Simulation summary

Compound  Symmetry  Functional  net magnetization [μ_B/atom]
Ba2Bi2O5  P21/c  r2SCAN+rVV10  0.00